{"formula": "Li6Mg3CrGe2O12", "sg": "P1, no. 1", "xc": "r²SCAN+U", "G-modulus [GPa]": 43, "modulus of elasticity [GPa]": 111}
{"formula": "BePtS2 (beryllium platinum sulfide)", "sg": "P4_2/mmc, no. 131", "xc": "DFT (PBEsol)", "ΔEf [eV/atom]": -0.7}
{"formula": "Ru-Bi compound RuBi3", "sg": "Im-3, no. 204", "experiment": "RuBi3 (phase not stated): band gap = 0 eV (a metal, no gap)", "xc": "r2SCAN meta-GGA", "theoretical E_gap [eV]": 0.0}
{"formula": "PbSnS2 (lead tin sulfide)", "sg": "P2_1/m, no. 11", "experiment": "PbSnS2 (teallite, GeS type, Pnma): density = 6.501 g/cm³ (298 K, X-ray diffraction)", "xc": "r²SCAN+rVV10", "density [g/cc]": 6.40, "energy relative to competing phases [meV atom⁻¹]": 7, "E_coh [eV/atom]": 3.77}
{"formula": "niobium ditelluride (NbTe2)", "sg": "C2/m, no. 12", "xc": "r2SCAN meta-GGA", "V/N [Å3/atom]": 28}
{"formula": "LiAlAs2 (lithium aluminum arsenide)", "sg": "Pca2_1, no. 29", "xc": "r²SCANh", "theoretical smallest direct gap [eV]": 1.40, "theoretical electronic band gap Eg with SOC included [eV]": 1.35, "density [g/cc]": 3.93, "energy relative to competing phases [meV atom⁻¹]": 162}
{"formula": "HgSe3 (mercury selenide)", "sg": "C2, no. 5", "case": "temperature: 300", "xc": "r²SCAN+rVV10", "highest principal lattice thermal conductivity (LTC) at 300 K from an r2SCAN phonon BTE calculation [W/m-K]": 1.06, "isotopically pure average lattice thermal conductivity at 300 K (r2SCAN, BTE) [W/m-K]": 0.82, "4ph scattering rate Γ_4ph normalised by the total rate for heat-carrying modes at 300 K (BTE with r2SCAN force constants) [%]": 11.3, "mean free path above which phonons carry half of the heat at 300 K (Boltzmann transport, r²SCAN) [nm]": 19.7, "lattice thermal conductivity along the a axis at 300 K from the Boltzmann transport equation with r2SCAN [W/m-K]": 0.68, "b-axis lattice thermal conductivity at 300 K from the Boltzmann transport equation with r2SCAN [W/m-K]": 0.70}
{"formula": "InS9 (indium sulfide)", "sg": "R-3, no. 148", "xc": "HSE06 hybrid DFT", "theoretical E_gap [eV]": 1.3}
{"formula": "layered lithium niobite", "xc": "r²SCAN, of the electrons alone, at long wavelengths", "refractive index anisotropy (Δn)": 1.344, "optical index n": 2.874}
{"formula": "KSnAsTe", "sg": "P4/mbm", "case": "(201) surface", "xc": "r²SCAN+rVV10", "surface energy [J m⁻²]": 0.4}
{"formula": "Co-Ga compound Co13Ga3", "sg": "Amm2, no. 38", "xc": "DFT (PBEsol)", "average phonon-limited current spin polarization [%]": 92, "maximum current spin polarization in any direction (electron–phonon scattering only) [%]": 93, "magnitude of the mean phonon-limited current spin polarization [%]": 92, "e-ph-limited resistivity at 300 K, minimised over current direction [uOhm cm]": 8.20}
{"formula": "Hg3As4O8", "sg": "P2_1/c, no. 14", "xc": "r²SCAN+rVV10 with the gap of HSE06, with independent particles", "optical constant k of the film at 193 nm": 1.10, "refractive index n of the film at 193 nm": 2.18}
{"formula": "TaCu3Po4", "sg": "P-42m", "xc": "r2SCAN meta-GGA", "V/N [Å3/atom]": 29}
{"formula": "Sn3O4", "sg": "P21/c", "xc": "AMSET (on r²SCAN's bands)", "μn (photodiode) [cm2/V·s]": 56.4, "mobility μp of holes in the photodiode material [cm2/V·s]": 13.5}
{"formula": "Tl3Er7In6O24", "sg": "R-3", "xc": "r2SCAN meta-GGA", "G-modulus [GPa]": 55, "modulus of elasticity [GPa]": 147}
{"formula": "PbLa4Ti4O15 (lead lanthanum titanium oxide)", "sg": "P-3c1, no. 165", "xc": "r2SCAN meta-GGA", "V/N [Å3/atom]": 12}
{"formula": "Ba4Pt2Si (barium platinum silicide)", "sg": "I-42d, no. 122", "xc": "r²SCAN+rVV10", "density [g/cc]": 7.01, "E_coh [eV/atom]": 4.34}
{"formula": "Ti6Ni17Si7", "sg": "Fm-3m", "xc": "r²SCAN, from the Fermi surface", "mean plasma frequency [eV]": 1.84}
{"formula": "Li2SnSe2Cl2", "sg": "R-3m", "xc": "r2SCAN meta-GGA", "theoretical E_gap [eV]": 1.2}
{"formula": "LaIrC2 (lanthanum iridium carbide)", "sg": "P4_1, no. 76", "xc": "r²SCAN+rVV10", "V/N [Å3/atom]": 15}
{"formula": "vanadium monoxide (VO)", "sg": "Pm-3m, no. 221", "experiment": "VO (face-centred cubic, Fm-3m): formation enthalpy = -431.8 kJ/mol (298 K)", "xc": "r2SCAN meta-GGA", "ΔEf [eV/atom]": -2.2}
{"formula": "Sc-Ta-Au compound Sc3Ta3Au4", "sg": "P4/mmm, no. 123", "xc": "DFT (PBEsol)", "bulk modulus [GPa]": 145}
{"formula": "Zr-Pd-Pt compound ZrPd2Pt", "sg": "Cmcm, no. 63", "case": "spin-orbit: if heavy", "xc": "Ziman's formula (on r²SCAN's electron-phonon coupling, with PBEsol's spin-orbit correction)", "r2SCAN phonon-limited temperature coefficient of resistivity α at 300 K with any correction for spin-orbit coupling [% per K]": 0.358}
{"formula": "trigonal GST-147", "xc": "r²SCAN+rVV10", "G-modulus [GPa]": 23, "modulus of elasticity [GPa]": 56}
{"formula": "In4GaN5 (indium gallium nitride)", "sg": "Cmc2_1, no. 36", "xc": "r2SCAN meta-GGA", "ΔEf [eV/atom]": -0.2}
{"formula": "thionyl fluoride (SOF2)", "sg": "P2_1/c, no. 14", "xc": "HSE06+D3", "ΔEf [eV/atom]": -1.6}
{"formula": "SnGeSe2", "sg": "Cm, no. 8", "case": "temperature: 900, bands: hse06, carriers: holes, doping: 19", "xc": "AMSET without the carriers' screening of phonons (r²SCAN's bands fitted to HSE06's, with spin-orbit coupling)", "relative contribution of polar optical phonons to hole scattering in the pure crystal at 900 K [%]": 58, "polar optical phonon scattering rate of holes in the pure crystal at 900 K [per ps]": 96.7, "AMSET electrical conductivity at 900 K for a hole concentration of 10¹⁹ cm⁻³ [S/cm]": 79, "Seebeck coefficient calculated with AMSET at 900 K and a hole concentration of 10¹⁹ cm⁻³ [μV/K]": 284}
{"formula": "CsBiO3", "sg": "P63/mmc", "xc": "BSE on r²SCAN", "linear dichroism at the O 1s absorption edge [Mb]": 4.80, "redshift of the first oxygen K-edge peak from the conduction band onset by the Bethe-Salpeter equation [eV]": 1.5}
{"formula": "ScSbO4", "sg": "Cmmm, no. 65", "xc": "r2SCAN meta-GGA", "fraction of the positive contribution to thermal expansion canceled by modes with negative Grüneisen parameters at 300 K (r2SCAN) [%]": 12, "minimum eigenvalue of the thermal expansion tensor at T = 300 K calculated with r2SCAN [×10⁻⁶ K⁻¹]": 0.5, "maximum directional CTE α_max (r2SCAN, 300 K) [×10⁻⁶ K⁻¹]": 6.2}
{"formula": "CoNiSi", "sg": "C2/m", "case": "no spin", "xc": "r2SCAN meta-GGA", "density [g/cc]": 7.75, "E_coh [eV/atom]": 5.02, "DOS at the Fermi level [per eV per atom]": 0.639}
{"formula": "barium aluminum tantalate (Ba2AlTaO6)", "sg": "Fm-3m, no. 225", "case": "temperature: 300, grain: 20, mass of: Ba, mass: 87.6", "xc": "Boltzmann equation in r²SCAN, with Ba's mass set to 87.6", "direction-averaged κL (20 nm grains, 300 K, r²SCAN phonon BTE, one element's mass changed) [W/m-K]": 3.61}
{"formula": "Te2O5", "sg": "C2/c", "xc": "HSE06 hybrid DFT", "ΔEf [eV/atom]": -0.8}